Calculated properties

Within r²SCAN shifted to the HSE06 gap + spin-orbit coupling, NaPb$_2$LaBr$_8$ [P2/m, No. 10] is found to have a refractive index at long wavelengths of 2.03, an electronic permittivity of 4.13, a refractive index at 589 nm of 2.13, a birefringence at long wavelengths of 0.037, a birefringence at 589 nm of 0.041 and a Abbe number of 13.

Within r2SCAN meta-GGA, TlNp$_2$F$_8$ [C2/m, No. 12] is found to have a computed whole band gap of the insulating spin of 5.13 eV.

Within r2SCAN meta-GGA, MgRh6Ir [Fm-3m] is found to have a nearest neighbours (Mg–Rh) of 2.70 Å and a nearest neighbours (Rh–Ir) of 2.70 Å.

Within HSE06 hybrid DFT, YbCu$_3$Fe$_4$O$_{12}$ [Im-3, No. 204] is found to have a sizes of the largest moments within atomic spheres (Fe) of 3.97 μB and a sizes of the largest moments within atomic spheres (Yb) of 0.99 μB.